| compound | case | functional | remark | ΔVL on adsorption with respect to the adsorbate-free substrate [eV] |
|---|---|---|---|---|
| fluorinated ($\bar{1}$11) surface of monoclinic HfO$_2$ with 18.3 F atoms per nm² | intact adsorbed H2O2, adsorbate coverage of 0.76 per nm² | r2SCAN on r2SCAN+rVV10 geometries | the surface is metastable, as it has a lower form; a bond of the surface opens | -0.40 |
| bare m-ZrO$_2$($\bar{1}$11) surface | reacted H2Se (split into HSe (on Zr) and H (on O)), adsorbate coverage of 0.75 per nm² | r2SCAN on r2SCAN+rVV10 geometries | other products may be lower | 0.09 |